compound; space group; system; method; remark; result
bare (111)-oriented rhodium surface; -; "surface Rh atom (bonded to H and 9 Rh; level with the adsorbate-free surface's top heavy atom; one of 6 alike) beside reacted GeH4 (split into GeH (on Rh) and 3 × H (on Rh)), surface coverage 1.01 nm⁻²"; r2SCAN on r2SCAN+rVV10 geometries; other products may be lower; "Bader charge of Rh (ground state) 0.00 e; Bader charge of Rh (with the core hole, counting its charge) -0.12 e"
rutile TiO2 with 1 Ba for Ti and 2 interstitial H in 8 formula units; -; lowest arrangement found, stress-free, space group Cm, the ideal rutile cell's axes a ≤ b, single domain at 0 K and fixed strain; r2SCAN+rVV10 with PBEsol's Born charges and ε∞; "this method missed its lab check; the rutile cell is partly reconstructed; undoped rutile TiO2 comes out much too soft"; "permittivity between fields of ±1 MV/cm (along b) 36.7; polarization induced by 1 MV/cm (along b, in the stiffer sense) 3.12 μC/cm²; energy density stored at 1 MV/cm (along b, in the stiffer sense) 1.55 J/cm³; polarization induced by 1 MV/cm (along b, in the softer sense) 3.20 μC/cm²; energy density stored at 1 MV/cm (along b, in the softer sense) 1.60 J/cm³"
gas-phase ion-pair formation e⁻ + Te(SiMe3) → Te⁻ + SiMe3⁺ + e⁻; -; -; B2GP-PLYP-D3(BJ)//ωB97X-D3(BJ); not checked against measurements; thermochemical threshold energy at 0 K 7.24 eV
free-standing Hf0.5Zr0.5O2 slab (parent phase: monoclinic P21/c, orientation: (010), cation layers: 6); -; alternating Hf and Zr planes, 3 H2O adsorbed per 27 Å² cell on each surface; r2SCAN+rVV10; "not checked against measurements; some molecules are loosely bound and turn easily; sensitive to the arrangement of H"; "mean bond length in cation layer 1 (counted from the face with the higher vacuum level) 2.129 Å; mean bond length in cation layer 2 (counted from the face with the higher vacuum level) 2.136 Å; mean bond length in cation layer 3 (counted from the face with the higher vacuum level) 2.135 Å; mean bond length in cation layer 4 (counted from the face with the higher vacuum level) 2.135 Å; mean bond length in cation layer 5 (counted from the face with the higher vacuum level) 2.136 Å; mean bond length in cation layer 6 (counted from the face with the higher vacuum level) 2.128 Å"
Si; -; Fe interstitial neighboring the H interstitial (Fe_i–H_i), total spin moment of 2 μB in the +1 charge state and 3 μB in the 0 charge state, with a metastable structure in the +1 charge state; HISS; such values missed their lab check; "relaxation energy (charge +1, from the geometry of charge 0) 0.11 eV; Huang Rhys factor (charge +1, from the geometry of charge 0) 5.2; effective phonon energy (charge +1, along the +1/0 configuration coordinate) 22 meV; relaxation energy (charge 0, from the geometry of charge +1) 0.12 eV; Huang Rhys factor (charge 0, from the geometry of charge +1) 5.3; effective phonon energy (charge 0, along the +1/0 configuration coordinate) 22 meV"
gas-phase insertion reaction of SiF2 with HfCl4 giving Hf(SiClF2)Cl3; -; -; ωB97X-D3(BJ); the bond is only partly broken in the product; "Hirshfeld charge on the Hf in the product 0.54 e; Hirshfeld charge on the Si in the product 0.36 e"
O dangling bond (backed by one Ge) near the interface of GeO2 on Ge(001); -; a-GeO2 side of interface 2, d = 5.0 Å; HSE06; "one site in one model; this method missed its lab check"; isotropic O-17 hyperfine coupling of the atom with the most spin (charge state 0) -34.7 MHz
wurtzite GaN; P63mc; interstitial N, charge 0, spin 1/2, about Cs symmetry, nucleus: Ga with 4 N at 1.92 to 1.95 Å, 4.56 Å from the atom with the most spin, mean of 2 alike; HSE06; the isotropic part lacks core polarization; "isotropic ⁶⁹Ga hyperfine coupling a 8.04 MHz; axial ⁶⁹Ga hyperfine coupling b (A∥ = a + 2b) 1.07 MHz"
the gas-phase reaction CH3F → CH3 + F; -; -; a collision-limit estimate on ωB97M-V//PBE0-D3(BJ); not checked against measurements; "log10 of an upper bound on the high-pressure rate constant in s⁻¹ (200 °C) -33.9; log10 of an upper bound on the high-pressure rate constant in s⁻¹ (300 °C) -24.9; log10 of an upper bound on the high-pressure rate constant in s⁻¹ (400 °C) -18.7"
the gas-phase reaction In(NHMe)3 → InH(NHMe)2 + HN=CH2; -; -; ωB97M(2)//PBE0-D3(BJ); not checked against measurements; reaction enthalpy at 298 K 94.7 kJ/mol
the reactant complex of the gas-phase oxidative addition PtCl2(CO) + CH3OH → PtH(CH3O)Cl2(CO); -; singlet; ωB97X-D3(BJ); -; "O-H distance (bond that the reaction breaks) 0.97 Å; O-H Mayer bond order (bond that the reaction breaks) 0.92; Pt-O distance (bond that the reaction forms) 2.09 Å; Pt-O Mayer bond order (bond that the reaction forms) 0.37; Pt-H distance (bond that the reaction forms) 2.49 Å; Pt-H Mayer bond order (bond that the reaction forms) 0.00"
alpha-Al2O3; R-3c; Ga on Al's site, charge 0, atom: O with 3 Al at 1.85 to 1.97 Å and 1 Ga at 1.90 Å, 1.9 Å from the defect; HSE06 ΔSCF on r2SCAN geometries; such values missed their lab check; core-level O 1s binding-energy shift (relative to the perfect crystal) 0.07 eV
bare MgO(100) surface; -; "surface Mg atom (bonded to 4 O, and to F and C of the adsorbate; 0.1 Å above the adsorbate-free surface's top heavy atom) beside reacted CF2 (split into CO (with O from the slab, on Mg) and 2 × F (on Mg)), surface coverage 0.71 nm⁻²"; HSE06 ΔSCF on r2SCAN+rVV10 geometries; "its lab check passed, but had no case like this; other products may be lower"; core-level Mg 2p3/2 binding-energy shift (relative to the substrate's own line) 1.05 eV
amorphous oxide of In and Zn in the atomic ratio 1:3; -; "O atom (bonded to 2 In and 1 Zn; to 2 In and 2 Zn without the defect; 2.58 Å from the defect) at an O vacancy holding two H (charge 0; as two H on metals; the missing O was bonded to 2 In and 2 Zn; nearest metals Zn at 1.9 Å, Zn at 2.3 Å, In at 2.4 Å, In at 2.6 Å and Zn at 2.7 Å)"; LAK on r2SCAN geometries; "such values missed their lab check; a learned potential made the glass; includes a lasting rearrangement of the glass"; quadrupole coupling C_Q of ¹⁷O 4.50 MHz
amorphous InGaZnO4 (cooled at 3 K/ps); -; 24 In atoms, defect-free, quenched sample 1; LAK on r2SCAN geometries; "such values missed their lab check, which had only other elements; a learned potential made the glass"; "mean size of the quadrupole coupling C_Q of ¹¹⁵In (over all) 204 MHz; mean size of the quadrupole coupling C_Q of ¹¹⁵In (over the 11 bonded to 5 O) 232 MHz; mean size of the quadrupole coupling C_Q of ¹¹⁵In (over the 12 bonded to 6 O) 179 MHz"
Mo native oxide (a-MoO3 model, OH density 4.1 nm⁻²) versus a-SiO2 (OH density 4.1 nm⁻²); -; initial uptake of bis(cyclopentadienyl)dihydridomolybdenum with no inhibitor, precursor pressure at the surface 10 Pa; transition-state theory on HSE06-D3(BJ)//r2SCAN+rVV10 (no better than guessing on published processes); "r2SCAN+rVV10 missed its lab check on sticking probabilities; first steps on ideal surfaces, not a film's selectivity; one patch of a glass that a learned potential made; the limits are for a further step that takes 1 s or no time; the slab has a lower form; this approach missed its lab check on selectivity; uptake on SiO2 may be too high; uptake on oxidised Mo is rough"; "lower limit of log10 of the uptake rate on oxidised Mo over that on SiO2 (150 °C) 0.0; lower limit of log10 of the uptake rate on oxidised Mo over that on SiO2 (250 °C) 5.2; lower limit of log10 of the uptake rate on oxidised Mo over that on SiO2 (350 °C) -4.2; upper limit of log10 of the uptake rate on oxidised Mo over that on SiO2 (150 °C) 8.0; upper limit of log10 of the uptake rate on oxidised Mo over that on SiO2 (250 °C) 7.3; upper limit of log10 of the uptake rate on oxidised Mo over that on SiO2 (350 °C) 6.8"
ZnF2(110) + 1 ZnF2 unit; -; reaction Zn* + F* + HCl(g) → ZnCl* + HF(g) at the added Zn atom (originally bonded to 5 F), 1.65 nm² surface cell; ωB97M-V//r2SCAN+rVV10; not checked against measurements; reaction energy of the ligand's uptake -0.42 eV
W (110), bare; -; "reaction Hf(NMe2)4 → C8H23HfN4* + H* (by C-H scission; Hf(NMe2)4 = tetrakis(dimethylamido)hafnium) at a full inhibitor layer of aniline (bound by aniline → C6H6N* + ½ H2; 2.0 per nm²), in-plane cell area 1.48 nm², pressure of the gas 10 Pa"; transition-state theory on rev-vdW-DF2//r2SCAN+rVV10; "not checked against measurements; with estimated vibrations"; "log10 of the reverse rate constant in s⁻¹ (250 °C) 4.4; log10 of the reaction probability per collision (250 °C) -7.1"
bare (111)-oriented iridium surface; -; "surface Ir atom (bonded to H and 9 Ir; level with the adsorbate-free surface's top heavy atom; one of 2 alike) beside reacted SiH(NMe2)3 (split into C6H18N3Si (on Ir) and H (on Ir)), surface coverage 0.98 nm⁻²"; RPBE ΔSCF on r2SCAN+rVV10 geometries; "its lab check passed, but had no case like this; other products may be lower"; "core-level Ir 4f7/2 binding energy (from the Fermi level, calibrated to one measured line) 60.34 eV; core-level Ir 4f7/2 binding-energy shift (relative to the substrate's own line) -0.47 eV"
α-quartz SiO2; P3221, no. 154; Al substituting for Si neighboring the F interstitial (Al_Si–F_i), charge +1, spin 1/2, about C1 symmetry, nucleus: O with 2 Si at 1.60 to 1.63 Å, 2.52 Å from the atom with the most spin; HSE06; "a lower, rearranged state exists; HSE06, which gave the structure, may spread the hole too far"; "isotropic ¹⁷O hyperfine coupling a -12.7 MHz; axial ¹⁷O hyperfine coupling b (A∥ = a + 2b) -17.5 MHz; quadrupole coupling eQVzz/h of ¹⁷O -4.70 MHz; field-gradient asymmetry η 0.46; net spin on the atom (in its Voronoi cell) 0.099 electrons; net s spin on the atom (in its PAW sphere) 0.002 electrons"
the gas-phase ion-pair formation e⁻ + IrI(CO)2 → IrI(CO)⁻ + CO⁺ + e⁻; -; -; B2GP-PLYP-D3(BJ)//ωB97X-D3(BJ); not checked against measurements; thermochemical threshold energy at 0 K 13.32 eV
Pb2ZrTiO6 (lead zirconium titanium oxide); R3m, no. 160; Ni interstitial (Ni_i); DD-RSH-CAM; "a lower state may be missing; a further charge may be stable; this method missed its lab check"; "highest stable charge 4 e; lowest stable charge 0.00 e"
H2O on a GaAs(110) slab terminated by one OH per top Ga atom and one H per top As atom; -; coverage 0.74 per nm², reacted: split into OH2 (with H from the surface, unbound) and H (on O), 1 O-H bond opened; RPBE-D3//r2SCAN+rVV10; "not checked against measurements; the surface is metastable, as it has a lower form; other products may be lower"; reactive adsorption energy from the gas (negative if exothermic) -0.90 eV
gaseous Ru(C2H4)(CO)3; -; name: tricarbonyl(ethylene)ruthenium; binary-encounter-Bethe (BEB) theory on Hartree-Fock orbitals with an ωB97M-V threshold; "not checked against measurements; Hartree-Fock's electronic state may differ from DFT's"; "total electron-impact ionization cross section at 8 eV 0.00383 Å²; total electron-impact ionization cross section at 10 eV 0.351 Å²; total electron-impact ionization cross section at 12 eV 1.04 Å²; total electron-impact ionization cross section at 15 eV 2.41 Å²; total electron-impact ionization cross section at 20 eV 5.25 Å²; total electron-impact ionization cross section at 30 eV 10.8 Å²"
amorphous Si3N4 with 4.3×10¹⁴ cm⁻² NH2 and 4.3×10¹⁴ cm⁻² NH; -; "reaction [C5H7O2]* + Hf(MeCp)2Me(OMe) → Me* + [C5H7O2]Hf(MeCp)2(OMe) (Hf(MeCp)2Me(OMe) = methoxo(methyl)bis(methylcyclopentadienyl)hafnium) at a full inhibitor layer of acetylacetone (enol) (bound by Hacac + NH2* → C5H7O2* + NH3; 3.4 per nm²), less one molecule per cell,, 1.16 nm² supercell"; ωB97M-V//r2SCAN+rVV10; "not checked against measurements; its edge-sharing tetrahedra may be unusually reactive; one patch of a glass that a learned potential made; the slab has a lower form"; "reaction energy (from the separated reactants to the adsorbed products) -1.68 eV; reaction energy (from the separated reactants to the separated products) -0.50 eV"
an isolated pair of neutral N and Nb atoms; -; lowest electronic state found, relative to the separate atoms; scalar-relativistic r2SCAN; not checked against measurements; "interaction energy (1 Å apart) 32.83 eV; interaction energy (1.1 Å apart) 15.84 eV; interaction energy (1.2 Å apart) 5.824 eV; interaction energy (1.3 Å apart) -0.071 eV; interaction energy (1.4 Å apart) -3.441 eV; interaction energy (1.5 Å apart) -5.191 eV"
gas-phase reaction AlMeCl2(OH2) → AlMeCl2 + H2O; -; -; ωB97M(2)//PBE0-D3(BJ); this method missed its lab check; bond dissociation enthalpy at 298 K 96.5 kJ/mol
B_Ru defect 0.3 Å below the Ru(10-11) surface; -; -; rev-vdW-DF2; this method missed its lab check on pure metals; "substitution energy (B taken from gaseous BH3 minus 3/2 H2, Ru returned to solid Ru) -0.68 eV; segregation energy (from the like site 4.4 Å deep, negative if this site is favored) -1.55 eV"
bulk AgCl; Fm-3m; etch reaction AgCl(s) + NH3(g) → AgCl(NH3)(g); rev-vdW-DF2//r2SCAN+rVV10; only r2SCAN+rVV10 has a lab check's verdict; overall reaction energy per atom removed 0.65 eV
Sn-doped m-HfO2 (space group P21/c), 3.12 cat.% Sn, with uncompensated O vacancies at 3.12% of O sites; -; relaxed lattice parameters and positions (zero stress), one Hf31SnO62 SQS, no configurational averaging; r2SCAN+rVV10; -; "effective coordination number of Sn 2.3; mean bond length of Sn 2.297 Å; effective coordination number of Hf 6.6; mean bond length of Hf 2.122 Å; effective coordination number of O 3.4; mean bond length of O 2.124 Å"
substitutional nitrogen impurity (N_O) in amorphous In-Ga-Zn-O of composition In:Ga:Zn = 1:1:2; -; O site with Zn–O = 1.97 Å and In–O = 2.12, 2.17, 2.30 Å before defect formation; HSE06; "a learned potential made the glass; not checked against measurements, and a related check on crystals missed; one site in one model"; transition level above valence band (+1/-1) 1.49 eV
elementary step Al(C2H5)Cl2* + * → Al(C2H5)Cl* + Cl* on θ-CuAl2(001) with Al termination; -; -; r2SCAN+rVV10//rev-vdW-DF2; the same calculation in rev-vdW-DF2 missed its lab check; "activation barrier from the adsorbed reactant 0.44 eV; energy of the transition state relative to the gas-phase reactant -1.37 eV"